Calculated properties

Q: What does r2SCAN meta-GGA give for ZrAgAu2 in Pmmn?
A: The electric field gradient Vzz at Au is 7.00 ×10²¹ V/m², the EFG asymmetry (Au) is 0.30, the modulus of the gold nuclear quadrupole coupling e²Qq/h is 92.5 MHz and the Au NQR frequency ν_NQR (highest line) is 47.0 MHz.

Q: What does r2SCAN meta-GGA give for Ba3LuRuIrO9 in #186?
A: The electric field gradient Vzz at Ir is 38.5 ×10²¹ V/m², the EFG asymmetry (Ir) is 0.10, the modulus of the iridium nuclear quadrupole coupling e²Qq/h is 760 MHz and the Ir NQR frequency ν_NQR (highest line) is 381 MHz.

Task: estimate the r2SCAN meta-GGA result for Ba3ZnIrO6 in #15.
Answer: electric field gradient Vzz at Ir 23.6 ×10²¹ V/m² and EFG asymmetry (Ir) 0.97

Task: estimate the r2SCAN meta-GGA result for CaAu4Si2 in #65.
Answer: electric field gradient Vzz at Si 0.86 ×10²¹ V/m²

Task: estimate the r2SCAN meta-GGA result for Mg2Ir2Al in #127.
Answer: electric field gradient Vzz at Ir -9.10 ×10²¹ V/m² and EFG asymmetry (Ir) 0.26

Q: What does r2SCAN meta-GGA give for Y2MnIr3 in P63/mmc?
A: The electric field gradient Vzz at Ir is -23.3 ×10²¹ V/m², the EFG asymmetry (Ir) is 0.74, the modulus of the iridium nuclear quadrupole coupling e²Qq/h is 460 MHz and the Ir NQR frequency ν_NQR (highest line) is 250 MHz.

Q: What does r2SCAN meta-GGA give for LaAuS2 in Pbcm?
A: The electric field gradient Vzz at Au is 41.9 ×10²¹ V/m² and the EFG asymmetry (Au) is 0.79.

Task: estimate the r2SCAN meta-GGA result for FeAl2Si2 in #12.
Answer: electric field gradient Vzz at Fe 2.10 ×10²¹ V/m² and EFG asymmetry (Fe) 0.94

Q: What does r2SCAN meta-GGA give for HfTiCuAu in P4mm?
A: The electric field gradient Vzz at Au is -16.5 ×10²¹ V/m², the EFG asymmetry (Au) is 0.00, the modulus of the gold nuclear quadrupole coupling e²Qq/h is 218 MHz and the Au NQR frequency ν_NQR (highest line) is 109 MHz.

Task: estimate the r2SCAN meta-GGA result for Zr2PtGe in #11.
Answer: electric field gradient Vzz at Pt 10.4 ×10²¹ V/m² and EFG asymmetry (Pt) 0.31

Q: What does r2SCAN meta-GGA give for SrLaGa in #63?
A: The electric field gradient Vzz at Sr is 3.13 ×10²¹ V/m², the EFG asymmetry (Sr) is 0.88, the modulus of the strontium nuclear quadrupole coupling e²Qq/h is 23.1 MHz, the Sr NQR frequency ν_NQR (highest line) is 3.60 MHz, the electric field gradient Vzz at La is 8.60 ×10²¹ V/m² and the EFG asymmetry (La) is 0.39.

Q: What does r2SCAN meta-GGA give for MgAg2Au2 in #12?
A: The electric field gradient Vzz at Au is -6.67 ×10²¹ V/m², the EFG asymmetry (Au) is 0.81, the modulus of the gold nuclear quadrupole coupling e²Qq/h is 88.3 MHz and the Au NQR frequency ν_NQR (highest line) is 48.7 MHz.